Q: What does r²SCAN give for an Y4Ni6Al23(001) slab (No. 12) (terminated by Al over Al and Al)?
A: The γ_surf is 1.4 J m⁻².

Task: estimate the r²SCAN result for a LaMg3Rh(010) slab (No. 11) (terminated by half a plane of Mg over LaMgRh).
Answer: γ_surf 0.9 J m⁻²

Task: estimate the r2SCAN+rVV10 result for the (102) surface of MgCl2·H2O (Pnma) (ending in half a plane of Cl over Cl).
Answer: outward displacement of the outermost Cl atoms relative to the slab centre 0.00 angstrom

Task: estimate the r²SCAN result for the (0001) surface of Pd3B (P6322) (ending in B over 3 Pd).
Answer: work function 4.9 eV

Task: estimate the r2SCAN+rVV10 with HSE06 band edges result for a vacancy on the Cs sublattice (V(Cs)) in CsTmZnSe3 (No. 63) (in the growth regime where the defect forms most readily) (remark: further charges may be stable).
Answer: defect formation energy of the 0 charge state for EF at the valence band edge 1.38 eV and defect formation energy of the -1 charge state for EF at the valence band edge 1.55 eV

Task: estimate the HSE result for Ba-site Y (Y(Ba)) in barium hydride nitride (No. 166) (remark: further charges may be stable).
Answer: ε(+1/0) − Ev 1.98 eV and Ec − ε(+1/0) 0.00 eV

Q: What does r2SCAN+rVV10 with HSE06 band edges give for a vacancy on the Ga sublattice (V(Ga)) in AgCd2GaSe4 (No. 121) (remark: further charges may be stable)?
A: The emission FWHM at 300 K for hole capture in charge state -1 is 0.35 eV.

Task: estimate the r2SCAN+rVV10 with HSE06 band edges result for S-site N (N(S)) in Ta2PdS6 (No. 12) (Wyckoff position 4i (0.34, 0, 0.46), at the chemical potential limit that most favours the defect).
Answer: ΔHf (EF = E_VBM + Eg/2) 2.06 eV